Calculations on an In atom (bonded to 5 O at 2.10 to 2.18 Å) in InGaZnO4 quenched into the amorphous state at 3 K ps⁻¹ (pristine, quenched model 6) with HSE06 on r2SCAN geometries (remark: such values missed their lab check, which had only other elements; a learned potential made the glass) yield a ¹¹⁵In NMR quadrupolar coupling parameter C_Q of 336 MHz.
With r2SCAN+rVV10, we obtain for the reaction Si-H* + WF6 → Si-WF5* + HF (ligand exchange on a hydrogen-ended surface) on 4H-SiC(0001) with 1 ML H (one per top Si) (A_cell = 0.98 nm²) (remark: on the hexagonally stacked one of this polytype's two terraces; so low a frequency is only rough) a lower bound on the magnitude of the TS imaginary frequency of 105 cm^-1.
With LDA on r2SCAN+rVV10 geometries, we obtain for a free-standing (101) film of 8 cation layers cut from polar orthorhombic (Pca21) Hf0.5Zr0.5O2 (polar axis c, Hf and Zr in alternate planes, with 3 × (O added as a peroxide) on each face per 37 Å² cell) (remark: not checked against measurements) a bulk energy difference ΔE, parent phase minus monoclinic (P21/c) phase of 43.3 meV per cation and an electron potential energy in vacuum outside the positive polar surface minus that outside the negative one of -1.77 eV.
With harmonic transition-state theory on RPBE//rev-vdW-DF2, we obtain for Si2Cl6* dissociation into SiCl2SiCl3* and Cl* on Si-terminated C54 TiSi2(111) with 8.8 Si adatoms per nm² (slab cell with a surface area of 1.36 nm²) (remark: DFT didn't follow the whole path; the reactant is unbound in this method, so this means little) a log10 kf(200 °C) in s⁻¹ of 3.0, a log10 kf(300 °C) in s⁻¹ of 4.6 and a log10 kf(400 °C) in s⁻¹ of 5.7.
Calculations on Y at the Σ17 (530)[001] symmetric tilt grain boundary in bcc Mo (one solute atom per 0.87 nm²) with PBEsol (remark: only its sign in r2SCAN was checked against measurements) yield a change in ideal work of separation per segregant atom, Rice-Wang thermodynamic model, segregant at its most favourable site on either fracture surface (negative if embrittling) of -2.15 eV.
Calculations on a lone Mn adatom on stepped Mg(0001) at the B step (triangular microfacet) with transition-state theory on RPBE with r2SCAN+rVV10's prefactor (remark: the same calculation in r2SCAN+rVV10 missed its lab check on barriers) yield a Γ_edge per path for hops along the step foot at 25 °C of 2e+09 s⁻¹, a Γ_edge per path for hops along the step foot at 100 °C of 7.8e+09 s⁻¹, a Γ_edge per path for hops along the step foot at 250 °C of 3.8e+10 s⁻¹ and a Γ_edge per path for hops along the step foot at 400 °C of 9.1e+10 s⁻¹.
Calculations on the hafnium–thallium neutral-atom pair in isolation (lowest-energy electronic solution found, head-on encounter, energy as ECM) with scalar-relativistic LDA (remark: not checked against measurements) yield a classical turning point at 300 eV of 1.015 Å, a classical turning point at 1000 eV of 0.775 Å and a classical turning point at 3000 eV of 0.586 Å.
With r2SCAN+rVV10, we obtain for tin-doped ZrO2 in the polar Pca2_1 phase, Sn on 6.25% of cation sites ((111) film, -2% biaxial strain, Zr30Sn2O64 SQS cell, homogeneous polarization switching with polar and spacer layers interchanged) (remark: not checked against measurements) a barrier height for polarization switching of 33.4 meV per formula unit, an energy of the switched state referenced to the as-built state, dopants staying on the same sites of 0.0 meV per formula unit, a half of the polarisation reversal 2P_s along the c-axis of 57.4 μC cm⁻² and a spontaneous polarization Ps perpendicular to the film plane of 34.3 μC cm⁻².
With r²SCAN, we obtain for migration of zirconium in the plane of the coincidence interface between Ir(111) and the Ti-terminated (111) face of TiN (16:13 coincidence cell, rotation angle 13.9°, TiN strained by 0.8% and 0.8%) (remark: this method missed its lab check; an idealized interface; metastable, as the host can rebuild around the defect) an activation enthalpy of diffusion in the [-101] direction, including any defect formation enthalpy of 3.57 eV, an activation enthalpy of diffusion in the [1-21] direction, including any defect formation enthalpy of 3.57 eV, an activation energy in the easiest direction minus the bulk value of -0.52 eV and a segregation-corrected activation energy difference, Qgb + E_seg − Q_bulk (easiest direction) of -0.51 eV.
Calculations on an yttrium–oxygen defect pair (Y_Al–O_i) in alpha-aluminum(III) oxide (charge +2, spin 1, about C1 symmetry, nucleus: O with 1 O at 1.38 Å, 1 Al at 1.81 Å and 1 Y at 2.37 Å, part of the defect, 3.97 Å from the atom with the most spin) with PBEsol on HSE06 geometries yield a ¹⁷O hyperfine coupling (Axx + Ayy + Azz)/3 of -45.7 MHz, a uniaxial hyperfine constant b of the oxygen-17 nucleus (A∥ = a + 2b) of -24.7 MHz, an electric quadrupole interaction constant eQV_zz/h of O-17 of -16.5 MHz and a Voronoi spin population of the atom of 0.288 electrons.
With optB88-vdW//rev-vdW-DF2, we obtain for the reaction Sc(Me-amd)3* → Sc(Me-amd)2* + Me-amd* on Al/Sc-terminated Al3Sc(111) precovered with 6.9 CH3 per nm² (2.03 nm² cell, Me-amd: N,N'-dimethylacetamidinate) (remark: the same calculation in rev-vdW-DF2 missed its lab check on clean surfaces' barriers; the layer rearranges into a higher form than its reference, and a lower one may exist; no saddle, and the path may rise further) a top of the proposed energy profile, referenced to the adsorbed reactant of 1.28 eV and an energy of the highest point on the proposed path relative to the gas-phase reactant of 0.04 eV.
With binary-encounter-Bethe (BEB) theory on G0W0 levels//ωB97X-D3(BJ), we obtain for gaseous Si(vinyl)Cl (name: chloro(vinyl)silicon) (remark: not checked against measurements) a position of the maximum in the electron ionisation cross-section of 64 eV.
With HSE06, we obtain for a carbon–titanium defect pair (CO–TiZr) in monoclinic zirconium(IV) oxide (charge -1, spin 1/2, on the O site with 4 Zr at a mean 2.21 Å, about C1 symmetry, nucleus: Zr with 6 O at 2.04 to 2.30 Å and 1 C at 2.35 Å, 2.35 Å from the atom with the most spin) (remark: hardly checked against measurements for such a metal; this charge is never the stable one; the isotropic part is numerically unsure by about 3 MHz; the isotropic part lacks core polarization) a ⁹¹Zr hyperfine interaction tensor eigenvalue closest to zero of -57.0 MHz, an A(⁹¹Zr) principal value (middle in magnitude) of -59.5 MHz and a largest-magnitude principal value of the ⁹¹Zr hyperfine tensor of -104 MHz.
Calculations on substitutional germanium on the lanthanum site (GeLa) in A-type lanthanum sesquioxide (spin magnetic moments of 0 and 1 μB in charge states -1 and -2, respectively) with DD-r2SCAN (remark: one charge is never the lowest (negative U); one vibration describes it poorly; the host also self-traps holes; such values missed their lab check) yield an emission linewidth at 0 K for hole capture by the -2 charge state of 0.41 eV.
Calculations on an In atom (bonded to 6 O at 2.05 to 2.57 Å) in amorphous indium gallium oxide with an atomic In:Ga ratio of 1:1 (pristine, quenched model 8) with HSE06 on r2SCAN geometries (remark: such values missed their lab check, which had only other elements; a learned potential made the glass) yield a ¹¹⁵In NMR quadrupolar coupling parameter C_Q of 301 MHz.
With PW6B95-D3(BJ)//ωB97X-D3(BJ), we obtain for the post-reaction complex for the gas-phase ligand metathesis Pt(CH2CHCH2)2 + SiCl(CH3)3 → Pt(CH2CHCH2)Cl + Si(CH2CHCH2)(CH3)3 (spin multiplicity 1) (remark: not checked against measurements) a relative enthalpy at 298 K (vs. separated reactants) of -9.1 kJ mol⁻¹.
With r2SCAN ΔSCF on r2SCAN+rVV10 geometries, we obtain for an N atom (bonded to H, and to 3 Rh of the surface) of intact adsorbed NH on clean (111) surface of rhodium (1.01 nm⁻² coverage) a N 1s core-level binding energy relative to EF (calibrated against one experimental peak) of 397.61 eV.
Calculations on the aqueous cleavage of the Ge-Ge bond of Ge(OH)-Ge at a corner of a ten-atom cage cut from germanium and capped with H, as on a (111) face (a cluster model of germanium) by F⁻ (3 further explicit waters, etchant at 1 mol/L, direct path with no adduct) with LC-ωPBE-D3(BJ)/SMD//B3LYP-D4 (remark: this method missed its lab check; no saddle was found, so a constrained structure stands in for it) yield a Gibbs free energy change from the isolated reactants to the first transition state, where the germanium–fluorine bond forms and the germanium–germanium bond breaks, at 25 °C of 140.2 kJ mol⁻¹.
Calculations on the etch step (*O)3SiF + HF(g) + NH3(g) → (*O)2SiF2 + *OH + NH3(g) (HF breaking the Si-O back bond, with NH3 as the proton's relay) on α-cristobalite SiO2(101) with 4.9 F per nm² (1.63 nm² cell) with HSE06-D3(BJ)//r2SCAN+rVV10 with a ωB97M-V cluster correction (remark: not checked against measurements) yield an E_coads (both molecules before reaction, negative when bound) of -0.96 eV, a net energy change from isolated reactants to isolated products of -0.30 eV, a reaction energy ΔEr (free reactants to adsorbed products, desorption excluded) of -0.68 eV and a desorption energy E_des of the volatile product of 0.38 eV.
Calculations on cation-deficient wurtzite Al0.75Sc0.25N with 2.08% of cation sites vacant to compensate Si on 6.25% of cation sites (ε = -1% (biaxial), (0001) film, Al32Sc12Si3N48 SQS supercell, collective wurtzite-to-wurtzite inversion via the layered-hexagonal geometry) with PBEsol (remark: the same calculation in r2SCAN+rVV10 missed its lab check; real films switch at far lower fields) yield an intrinsic switching field from the maximum slope of the energy path, forward of 27.5 MV/cm and an intrinsic switching field from the maximum slope of the energy path, backward of 28.6 MV/cm.
Calculations on Er-substituted Pbca HfO2 (antipolar orthorhombic), Er/(all cations) = 6.25%, compensating O vacancy site fraction = 1.56% (in-plane lattice fixed to the polar phase's (001) plane at 0% biaxial strain, most stable orientation of this phase, one Hf30Er2O63 special quasirandom structure) with r2SCAN+rVV10 yield a mean Bader charge on Er atoms of 2.22 e, a mean Bader charge on Hf atoms of 2.73 e and a mean Bader charge on O atoms of -1.37 e.
With HSE06, we obtain for Mn on Ti's site in anatase TiO2 in I41/amd (net spin 2 μB at charge +1 and 3 μB at charge 0) (remark: the same atoms are lower as another defect; the spin is unsure; may be a broken-symmetry spin state; such values missed their lab check) an effective phonon energy at charge +1, +1/0 configuration coordinate of 38 meV, a relaxation energy in charge state 0, from the equilibrium geometry of charge state +1 of 1.36 eV, a S (q = 0, from the q = +1 geometry) of 26, an effective phonon energy at charge 0, +1/0 configuration coordinate of 47 meV and a FWHM at 0 K of the luminescence from electron capture by a centre of charge +1 of 0.59 eV.
With r2SCAN ΔSCF on r2SCAN+rVV10 geometries, we obtain for a Hf atom (in C8H25HfN4; bonded to 4 N, and to O of the surface) of reacted Hf(NMe2)4 (turned into C8H25HfN4 (with H from the slab, on O)) on Si0.5Ge0.5(100) passivated with OH on the Si end and H on the Ge end of every dimer, switching sides from one dimer to the next in the row (0.82 nm⁻² coverage) (remark: its lab check passed, but had no case like this; one random arrangement of the alloy; its calibration, in a metal, may not carry over; other products may be lower; less sure for a transition metal in a compound) a Hf 4f7/2 binding energy (referenced to the vacuum level of the adsorbate-free surface, calibrated to one measured line) of 19.78 eV.
Calculations on a tantalum–nitrogen defect pair (Ta_Hf–N_i) in monoclinic hafnium(IV) oxide (charge +1, spin 1/2, about C1 symmetry, nucleus: N with 1 O at 1.34 Å, 1 Ta at 2.10 Å and 2 Hf at 2.20 to 2.44 Å, part of the defect and with the most spin) with HSE06 (remark: this charge is never the stable one) yield a ¹⁴N Fermi contact hyperfine constant of 17.4 MHz, an axial part b of the ¹⁴N hyperfine interaction (A∥ = a_iso + 2b) of 29.2 MHz, a quadrupolar coupling constant CQ for nitrogen-14 of -4.78 MHz, a quadrupole asymmetry parameter of 0.87, a Voronoi spin population of the atom of 0.543 electrons and a Ns↑ − Ns↓ in the atom's PAW sphere of 0.013 electrons.
With HSE06 on r2SCAN geometries, we obtain for an O atom (bonded to 1 Ga and 3 Zn; 2.90 Å from the defect) at an O vacancy holding one H (charge +1; as H on metal; the missing O was bonded to 2 Ga and 2 Zn; nearest metals Zn at 1.7 Å, Ga at 1.9 Å, Ga at 2.3 Å, Zn at 2.4 Å and Ga at 3.4 Å) in a-InGaZnO (In:Ga:Zn = 1:3:2) (remark: such values missed their lab check; a learned potential made the glass) a ¹⁷O QCC (C_Q) of 3.02 MHz.
Calculations on a shorted capacitor of polar (Pca21) HfO2 (001) between Si-ended MoSi2(001) electrodes (8 cation planes thick, tetragonal MoSi2 strained to fit the film, abrupt single-domain model, polarization counted from cubic fluorite, polarized from bottom to top, with one O moved from the film's outermost layer into the electrode at the top interface, one per 52 Å², neutral cell) with PBEsol with a finer k-mesh on r2SCAN+rVV10 geometries (remark: the same calculation in r2SCAN+rVV10 missed its lab check) yield a film-to-electrode O transfer energy ΔE of 4.17 eV.
Calculations on the band of the symmetric N-H stretch of NH2 bonded to Si (2 modes per cell) at the reacting site before the step N-H* + Hf(NEtMe)4 → N-Hf(NEtMe)3* + HNEtMe on Si(100)-(2×1), with one NH2 and one H on each dimer, and every NH2 on the same side of the row (1.2 nm² cell) with rev-vdW-DF2 (remark: not checked against measurements) yield an infrared intensity per cell for polarization perpendicular to the surface of 5.7 km/mol.
Calculations on the reaction SiH4(g) → SiH3* + H* (dissociative adsorption; SiH3 goes to the In atom and H to the N atom) at two top atoms that face each other across a trough (bare In and bare N) on clean InN(10-10) (1.61 nm² cell) with HSE06-D3(BJ)//r2SCAN+rVV10 (remark: r2SCAN+rVV10 missed its lab check on barriers; a lower path may exist; other bonds change too; the product isn't quite the equation's) yield an activation energy of the reverse reaction of 1.09 eV.
With RPBE, we obtain for Mg diffusion along the (11-22)[1-100] symmetric tilt grain boundary in hcp Ru (remark: the same calculation in r2SCAN missed its lab check) an activation enthalpy of diffusion in the [1-100] direction, including any defect formation enthalpy of 3.88 eV, an activation enthalpy of diffusion in the [11-2-3] direction, including any defect formation enthalpy of 3.39 eV, an activation energy in the easiest direction minus the bulk value of -1.15 eV and a segregation-corrected activation energy difference, Qgb + E_seg − Q_bulk (easiest direction) of -1.60 eV.
With r2SCAN with HSE06 band edges, we obtain for substitutional vanadium on the aluminum site in zinc-blende aluminum monophosphide in F-43m (at the chemical-potential limit giving the lowest formation energy, Δμ(V) = -1.72 eV, Δμ(Al) = -1.37 eV (elemental references)) (remark: not checked against measurements) an E_form at the VBM (q = +2) of 1.10 eV, an E_form at the VBM (q = +1) of 1.08 eV, an E_form at the VBM (q = 0) of 1.51 eV, an E_form at the VBM (q = -1) of 3.72 eV, an E_form at the VBM (q = -2) of 6.83 eV and a midgap formation energy of 1.51 eV.
Calculations on a short-circuited Mo(110)/wurtzite Al0.67Sc0.33N(0001)/Mo(110) capacitor (8 cation planes thick, ordered alloy with zigzag chains of the rarer cation, bcc Mo strained to fit the film, abrupt single-domain model, with 1 N removed and 1 O added for each outermost cation at its top interface, polarized away from the top interface) with PBEsol on r2SCAN+rVV10 geometries (remark: not checked against measurements; includes any change in the interface's reconstruction) yield a change in total energy upon N replacement at the stoichiometric interface, relative to N2 and O2 at 0 K, uncorrected of -2.16 eV per N replaced.
With B3LYP-D4/C-PCM, we obtain for the aqueous cleavage of the Sn-O bond of Sn(CH3)2(OH)-OSn(OH)2CH3 (a cluster model of a tin-oxo resist) by H2O2 (keeping its O-O bond) (3 extra explicit H2O, [etchant] = 1 M, incoming ligand coordinates to the metal first) (remark: this method missed its lab check; rough, as its top isn't a saddle; the metal has fewer neighbors than in many solids, so may react far more easily than its film; the metal may hold too few waters; ωB97M-V's barriers on metals are below measured ones; forms with a further bridge, which can be much lower, were left out) a Gibbs energy change at 25 °C on going from the structure at the foot of the ωB97M-V barrier to the one at its top of 22.2 kJ mol⁻¹.